Computed values

When CsKRb2Mg4As4 (I4mm) is calculated with r2SCAN, the calculated VBM–CBM gap is 1.64 eV.
We ran PBEsol on GaPdRuHf (#119) (remark: without LO-TO splitting) and found that its maximum zone-center phonon frequency (no LO-TO splitting) is 195 cm^-1.
When rock salt zirconium(III) nitride (#225) (-3% strain applied along the [111] axis) is calculated with PBEsol, the basal-plane resistivity due to electron-phonon scattering at 300 K is 10.93 μΩ·cm, the phonon-limited resistivity along the c axis at 300 K is 10.49 μΩ·cm, the λep is 0.659 and the electron mean free path (EMFP) at 300 K is 6.523 nm. In experiments on unstrained ZrN (Fm-3m), the resistivity is 20 μΩ cm (ceramic) and the electron–phonon coupling constant is 0.67. In experiments on unstrained ZrN (fcc, Fm-3m), the resistivity is 21 μΩ cm.
When Mg₂CdSe₃ (#71) is calculated with SG4 (remark: doubtful), the static k value is 22.0.